Calculated properties

With r2SCAN on a learned potential's geometries, we obtain for an additional B atom in a-TaN (averaged over structural models) (remark: a learned potential made the glass; too high, as those sites weren't relaxed in DFT) a median energy of its other sites above the most stable of 2.98 eV.